Calculated properties

compound & space group & system & functional & result \\
\hline
PtGeTe & P2$_1$3 & - & r²SCAN & stiffness coefficient c$_{11}$ 250 GPa; stiffness coefficient c$_{12}$ 57.7 GPa; stiffness coefficient c$_{44}$ 62.3 GPa \\
La$_2$SF$_4$ & R-3m & - & r²SCAN & energy above the ground-state hull 0.0 meV/atom; atomisation energy per atom 6.11 eV/atom; theoretical density 5.65 g/cm^3 \\
ditungsten carbide & P-31m & - & PBEsol + SOC & highest phonon energy ħω_max 94 meV \\
wadsleyite (magnesium orthosilicate) & Imma & hole-type charge carriers & r2SCAN + SOC & Seebeck coefficient at 600 K and a carrier concentration of 1e+18 cm⁻³ 739 μV K⁻¹; Seebeck coefficient at 600 K and a carrier concentration of 1e+19 cm⁻³ 540 μV K⁻¹; Seebeck coefficient at 600 K and a carrier concentration of 1e+20 cm⁻³ 341 μV K⁻¹; Seebeck coefficient at 600 K and a carrier concentration of 1e+21 cm⁻³ 135 μV K⁻¹ \\